Calculated properties

r2SCAN linear response, Monte Carlo gives TlMnFeS3 (Ama2) a Néel temperature by linear response of 264 K.
r²SCAN gives LiYScIr (F-43m) a magnetic moment of 0.00 μB/atom.